Within PW6B95-D3(BJ)//ωB97X-D3(BJ), the gas-phase reaction of WCl6 with CH3C(O)OH to form W(CH3C(O)O)Cl5 by proton transfer and HCl elimination (remark: the same calculation in ωB97M-V missed its lab check on transition metals' reaction enthalpies) is found to have a ΔH_rxn at 298 K of 6.0 kJ mol⁻¹.

the transition state of the gas-phase ligand exchange Ti(CH3)Cl3 + SiH2I2 → Ti(CH3)Cl2I + SiH2ClI (singlet path) was studied in ωB97X-D3(BJ), where its imag. freq. (abs. value) equals 111 cm-1 and its Hirshfeld charge of the first reactant fragment equals -0.03 e.

Within r²SCAN-D4/SMD//B3LYP-D4, F⁻ attack on a NbO(OH)2-ONbO(OH)2 cluster representing Nb2O5 with Nb–O bond rupture in aqueous medium (extra explicit waters: 3, etchant: 1 M, path: new group binds to the metal first) (remark: this method missed its lab check; no saddle was found, so a constrained structure stands in for it; includes the metal's uptake of water; the metal may hold too few waters; forms with a further bridge, which can be much lower, were left out) is found to have a ΔG of TS2 vs. separated reactants (Nb–O cleavage, 25 °C) of -23.0 kJ mol⁻¹.

An O atom (bonded to 3 Ga; 3.95 Å from the defect) at interstitial H (charge +1; as a hydroxyl; nearest metals Zn at 2.4 Å, Zn at 2.4 Å, Zn at 2.6 Å, Ga at 2.7 Å and Zn at 2.7 Å) in amorphous gallium zinc oxide with an atomic Ga:Zn ratio of 1:1 was studied in r²SCAN (remark: such values missed their lab check; a learned potential made the glass; includes a lasting rearrangement of the glass), where its ¹⁷O QCC (C_Q) equals 6.33 MHz and its quadrupole asymmetry parameter η equals 0.45.

A bismuth-for-aluminum substitution in sapphire (Al$_2$O$_3$) (charge +1, spin 1/2, about C3 symmetry, nucleus: Al with 6 O at 1.82 to 2.00 Å, 3.43 Å from the atom with the most spin, mean of 3 alike) was studied in DD-PBE0 on HSE06 geometries (remark: the isotropic part lacks core polarization), where its isotropic component of the aluminum-27 hyperfine interaction equals -4.30 MHz and its ²⁷Al anisotropic hyperfine constant b (A∥ = a + 2b) equals 0.47 MHz.

the loss of one CH3CH(CH2)CH3 ligand from Al(CH3CH(CH2)CH3)2F* to form Al(CH3CH(CH2)CH3)F* and CH3CH(CH2)CH3* on aluminum-terminated NiAl(100) was studied in harmonic transition-state theory on rev-vdW-DF2 (remark: this method missed its lab check on barriers; the barrier may be far too high, as the top wasn't joined to the reactant; no saddle, as the path falls straight to the products), where its log10 of the forward rate constant in s⁻¹ at 200 °C equals 9.0, its log10 of the forward rate constant in s⁻¹ at 300 °C equals 9.6, its log10 of the forward rate constant in s⁻¹ at 400 °C equals 10.0, its log10 kb (s⁻¹ per site, unit coverages) at 300 °C equals 5.6 and its base-10 logarithm of the reactive sticking coefficient at 300 °C equals 0.0.

Within PBEsol on r²SCAN geometries, interstitially incorporated Ni in amorphous GeSe (net charge 0, mean of per-cell minimum-energy sites) (remark: not checked against measurements; a learned potential made the glass) is found to have an incorporation energy with respect to bulk Ni of -0.53 eV and a solution energy referenced to the isolated Ni atom of -5.99 eV.

Within HSE06 on r²SCAN geometries, an O atom (bonded to 1 In, 1 Ga and 1 Zn; 3.61 Å from the defect) at an O vacancy (charge 0; the missing O was bonded to 2 Ga and 1 Zn; nearest metals Zn at 1.5 Å, Ga at 1.8 Å, Ga at 2.1 Å, Zn at 3.1 Å and Zn at 3.3 Å) in amorphous In-Ga-Zn oxide (In:Ga:Zn = 1:1:2) (remark: such values missed their lab check; a learned potential made the glass; includes a lasting rearrangement of the glass) is found to have a ¹⁷O QCC (C_Q) of -3.99 MHz.

Within HSE, a barium-for-hafnium substitution neighboring a barium-for-hafnium substitution (Ba_Hf–Ba_Hf) in baddeleyite-type hafnia (charge -1, spin 1/2, about C1 symmetry, nucleus: Hf with 7 O at 2.07 to 2.32 Å, 3.79 Å from the atom with the most spin) (remark: this charge is never the stable one; the isotropic part lacks core polarization) is found to have a hafnium-177 hyperfine interaction tensor eigenvalue closest to zero of 7.02 MHz, a ¹⁷⁷Hf A-tensor eigenvalue of intermediate magnitude of 7.72 MHz and a hafnium-177 hyperfine interaction tensor eigenvalue farthest from zero of 19.3 MHz.

A Si atom (in SiH2; bonded to 2 H, and to O and Si of the surface) of reacted SiH2 (turned into H3OSi (with OH from the slab, on Si)) on Si(100)(2×1) with 0.5 ML OH and 0.5 ML H paired on each dimer, with OH confined to one side of the row (adsorption density 0.85 nm⁻²) was studied in r²SCAN on r²SCAN+rVV10 geometries (remark: the surface is metastable, as it has a lower form; other products may be lower), where its Si Bader charge (ground state) equals 2.26 e, its Bader charge on Si in the core-hole state, including the charge of the hole equals 1.29 e and its Bader electron gain ΔN of the adsorbate in response to core ionization (overestimates the transferred charge) equals 1.17.

Within r²SCAN on r²SCAN+rVV10 geometries, a Si atom (bonded to N and 3 C; one of 2 alike) of intact adsorbed SiMe3(NHSiMe3) on bare InP(110) (coverage 0.68 per nm²) is found to have a Si Bader charge (ground state) of 2.84 e, a Bader charge on Si in the core-hole state, including the charge of the hole of 2.02 e and a Bader electron gain ΔN of the adsorbate in response to core ionization (overestimates the transferred charge) of 0.16.

Within r²SCAN, sodium-doped tetragonal HfO2 (space group P42/nmc) with Na on 6.25% of its cation sites and compensating vacancies on 4.69% of its O sites (cell and ions relaxed to zero stress, single Hf30Na2O61 SQS cell) (remark: not checked against measurements; the tetragonal cell is distorted, and is tetragonal only on average) is found to have a mean high-frequency relative permittivity of 4.54.

Within harmonic transition-state theory on r²SCAN+rVV10//rev-vdW-DF2, Si2H6* → SiH3SiH2* + H* on a NiSi(111) slab (Ni/Si-terminated) with a preadsorbed EtCp coverage of 1.9 nm⁻² (1.54 nm² of surface per periodic cell) (remark: the same calculation in rev-vdW-DF2 missed its lab check on clean surfaces' barriers; any barrier to entering the layer is left out) is found to have a log10 of the reactive sticking coefficient at 300 °C, neglecting site blocking by the layer of -0.1.

Within r²SCAN+rVV10, single-layer α-In2Se3-structured AlGaSe3 with atomic planes Se/Al/Se/Ga/Se from the bottom up (switched polar state on its own relaxed lattice, vs. the polar state with its 4-fold metal below) (remark: not checked against measurements) is found to have a ΔE relative to the polar phase of -333.29 meV per 5-atom cell.

Within RPBE, nickel germanide in Pnma (structure type MnP, b < a < c, shear plane (101), shear direction [010], all other σij = 0) (remark: not checked against measurements; the functionals may not fail in the same way) is found to have a critical engineering shear strain at the stress peak of 10.5 %.

Within r²SCAN+rVV10 on rev-vdW-DF2 geometries, an ordered monolayer of the phosphonic acid C10H6F17O3P (R-PO(OH)2 → RPO3H* + ½ H2, R = 1H,1H,2H,2H-perfluorodecyl) on bare Ru(0001) (3.17 molecules per nm², 2 per cell) (remark: not checked against measurements) is found to have a reaction energy per molecule relative to the uncoated surface and gas-phase molecules (negative = favorable) of -3.07 eV and a substrate work function before coating of 5.17 eV.